Simulation summary

Formula  System  Theory  Remark  Initial-state Ga 1s core-level binding energy shift relative to the Ga average in the defect-free film [eV]  Initial-state chemical shift of the Ga 1s XPS binding energy from the same atom's defect-free value [eV]
non-crystalline Ga2O3  Ga atom (bonded to 4 O; 3.57 Å from the defect) at interstitial H (charge -1; as a hydroxyl; nearest metals Ga at 2.4 Å, Ga at 2.5 Å, Ga at 2.7 Å, Ga at 3.3 Å and Ga at 3.3 Å)  r2SCAN  not checked against measurements; a learned potential made the glass; metals trap two of the electrons; includes a lasting rearrangement of the glass; without the cell's charged background, about 0.2 eV higher per unit of positive charge; with the core hole its sign may differ  -0.08  -0.09
amorphous In-Ga-Zn oxide (In:Ga:Zn = 1:4:1)  Ga atom (bonded to 5 O; 3.77 Å from the defect) at an O vacancy (charge +2; the missing O was bonded to 2 Ga and 1 Zn; nearest metals Ga at 1.6 Å, Ga at 2.4 Å, Zn at 2.7 Å, Ga at 3.0 Å and Ga at 3.5 Å)  r2SCAN  not checked against measurements; a learned potential made the glass; includes a lasting rearrangement of the glass; without the cell's charged background, about 0.2 eV higher per unit of positive charge; with the core hole its sign may differ  0.60  0.35
InGaZnO4 (amorphous, low density, 5.53 g/cm³)  Ga atom (bonded to 4 O; 3.49 Å from the defect) at interstitial H (charge -1; as H on metal; nearest metals Ga at 1.5 Å, Ga at 2.7 Å, Ga at 2.8 Å, Ga at 3.2 Å and Zn at 3.3 Å)  r2SCAN  not checked against measurements; a learned potential made the glass; usually not the lowest form at this charge; includes a lasting rearrangement of the glass; without the cell's charged background, about 0.2 eV higher per unit of positive charge; with the core hole its sign may differ  0.06  0.07
non-crystalline In-Ga oxide of metal composition In:Ga = 1:5  Ga atom (bonded to 4 O; 3.57 Å from the defect) at an O vacancy (charge 0; the missing O was bonded to 2 In and 2 Ga; nearest metals Ga at 1.0 Å, Ga at 2.2 Å, In at 2.2 Å, In at 2.8 Å and Ga at 3.2 Å)  r2SCAN  not checked against measurements; a learned potential made the glass; with the core hole its sign may differ  -0.11  -0.17
non-crystalline Ga-Zn oxide of metal composition Ga:Zn = 5:1  Ga atom (bonded to 4 O; 3.11 Å from the defect) at interstitial H (charge -1; as a hydroxyl; nearest metals Ga at 2.3 Å, Zn at 2.4 Å, Ga at 2.6 Å, Ga at 3.1 Å and Zn at 3.2 Å)  r2SCAN  not checked against measurements; a learned potential made the glass; metals trap two of the electrons; without the cell's charged background, about 0.2 eV higher per unit of positive charge; with the core hole its sign may differ  0.07  0.07
non-crystalline Ga-Zn oxide of metal composition Ga:Zn = 2:1  Ga atom (bonded to 4 O; 3.87 Å from the defect) at an O vacancy (charge 0; the missing O was bonded to 3 Ga; nearest metals Ga at 1.4 Å, Ga at 1.5 Å, Ga at 2.8 Å, Ga at 3.4 Å and Ga at 3.6 Å)  r2SCAN  not checked against measurements; a learned potential made the glass; includes a lasting rearrangement of the glass; with the core hole its sign may differ  -0.34  -0.23
amorphous In-Ga oxide (In:Ga = 1:2)  Ga atom (bonded to 4 O; 3.32 Å from the defect) at interstitial H (charge -1; as H on metal; nearest metals Ga at 1.5 Å, Ga at 2.5 Å, Ga at 3.0 Å, Ga at 3.1 Å and Ga at 3.3 Å)  r2SCAN  not checked against measurements; a learned potential made the glass; usually not the lowest form at this charge; without the cell's charged background, about 0.2 eV higher per unit of positive charge; with the core hole its sign may differ  0.43  -0.05
non-crystalline Ga-Zn oxide of metal composition Ga:Zn = 1:1  Ga atom (bonded to 4 O; 3.84 Å from the defect) at an O vacancy holding one H (charge +1; as H on metal; the missing O was bonded to 2 Ga and 1 Zn; nearest metals Ga at 1.8 Å, Zn at 2.0 Å, Ga at 3.1 Å, Ga at 3.5 Å and Zn at 3.6 Å)  r2SCAN  not checked against measurements; a learned potential made the glass; without the cell's charged background, about 0.2 eV higher per unit of positive charge; with the core hole its sign may differ  0.17  0.07
amorphous In-Ga-Zn-O (In:Ga:Zn = 3:1:1)  Ga atom (bonded to 4 O; 3.19 Å from the defect) at interstitial H (charge -1; as H on metal; nearest metals In at 1.8 Å, In at 2.0 Å, Ga at 3.2 Å, Zn at 3.3 Å and Ga at 3.5 Å)  r2SCAN  not checked against measurements; a learned potential made the glass; usually not the lowest form at this charge; without the cell's charged background, about 0.2 eV higher per unit of positive charge; with the core hole its sign may differ  0.28  0.03
amorphous In-Ga oxide (In:Ga = 1:1)  Ga atom (bonded to 5 O; to 4 O without the defect; 2.47 Å from the defect) at interstitial H (charge -1; as a hydroxyl; nearest metals In at 2.4 Å, Ga at 2.4 Å, Ga at 2.5 Å, Ga at 2.8 Å and Ga at 3.1 Å)  r2SCAN  not checked against measurements; a learned potential made the glass; it may ionize in a larger cell; metals trap two of the electrons, and in HSE06 such forms are almost never as stable as charge +1; without the cell's charged background, about 0.2 eV higher per unit of positive charge; with the core hole its sign may differ  -0.09  -0.34
amorphous In-Ga-Zn-O (In:Ga:Zn = 2:1:3)  Ga atom (bonded to 5 O; 3.07 Å from the defect) at interstitial H (charge +1; as a hydroxyl; nearest metals Zn at 2.6 Å, Ga at 2.8 Å, In at 2.8 Å, In at 2.8 Å and Ga at 2.9 Å)  r2SCAN  not checked against measurements; a learned potential made the glass; includes a lasting rearrangement of the glass; without the cell's charged background, about 0.2 eV higher per unit of positive charge; with the core hole its sign may differ  -0.19  -0.08
amorphous In-Ga-Zn-O (In:Ga:Zn = 3:2:1)  Ga atom (bonded to 4 O; 2.69 Å from the defect) at an O vacancy (charge +2; the missing O was bonded to 1 Ga and 3 Zn; nearest metals Zn at 2.4 Å, Zn at 2.5 Å, Zn at 2.6 Å, Ga at 2.7 Å and In at 3.1 Å)  r2SCAN  not checked against measurements; a learned potential made the glass; without the cell's charged background, about 0.2 eV higher per unit of positive charge; with the core hole its sign may differ  0.32  0.37
amorphous Ga-Zn oxide (Ga:Zn = 1:2)  Ga atom (with a share of the trapped electrons; neighbours O at 1.90, 1.93 and 1.98 Å; nearest metal Zn at 2.46 Å; 1.5 Å from the defect) at an O vacancy (charge 0; the missing O was bonded to 1 Ga and 2 Zn; nearest metals Ga at 1.5 Å, Zn at 1.5 Å, Zn at 1.9 Å, Ga at 3.0 Å and Zn at 3.3 Å)  r2SCAN  not checked against measurements; a learned potential made the glass; with the core hole its sign may differ  0.05  0.13
amorphous In-Ga-Zn-O (In:Ga:Zn = 1:2:1)  Ga atom (bonded to 4 O; 2.46 Å from the defect) at an O vacancy holding two H (charge +2; as one H on metal and a hydroxyl; the missing O was bonded to 2 Ga and 1 Zn; nearest metals Ga at 1.6 Å, Zn at 2.7 Å, Ga at 2.8 Å, Ga at 2.8 Å and Ga at 3.1 Å)  r2SCAN  not checked against measurements; a learned potential made the glass; without the cell's charged background, about 0.2 eV higher per unit of positive charge; with the core hole its sign may differ  0.30  0.91
amorphous In-Ga-Zn oxide (In:Ga:Zn = 4:1:1)  Ga atom (bonded to 5 O; 3.94 Å from the defect) at an O vacancy holding one H (charge +1; as H on metal; the missing O was bonded to 2 In and 1 Ga; nearest metals Ga at 1.7 Å, In at 2.4 Å, In at 2.6 Å, In at 3.3 Å and In at 3.6 Å)  r2SCAN  not checked against measurements; a learned potential made the glass; without the cell's charged background, about 0.2 eV higher per unit of positive charge; with the core hole its sign may differ  0.20  0.05
amorphous In-Ga-Zn oxide (In:Ga:Zn = 2:3:1)  Ga atom (bonded to 4 O; to 5 O without the defect; 2.49 Å from the defect) at an O vacancy holding two H (charge 0; as two H on metals; the missing O was bonded to 2 In and 2 Ga; nearest metals Ga at 2.2 Å, In at 2.3 Å, In at 2.4 Å, Ga at 2.5 Å and In at 3.4 Å)  r2SCAN  not checked against measurements; a learned potential made the glass; with the core hole its sign may differ  0.10  -0.30
non-crystalline In-Ga oxide of metal composition In:Ga = 3:1  Ga atom (bonded to 4 O; 3.20 Å from the defect) at an O vacancy holding one H (charge -1; as H on metal; the missing O was bonded to 3 In and 1 Ga; nearest metals Ga at 1.7 Å, In at 1.9 Å, In at 2.4 Å, In at 2.5 Å and In at 3.6 Å)  r2SCAN  not checked against measurements; a learned potential made the glass; it may ionize in a larger cell; metals trap two of the electrons, and in HSE06 such forms are almost never as stable as charge +1; without the cell's charged background, about 0.2 eV higher per unit of positive charge; with the core hole its sign may differ  0.33  -0.28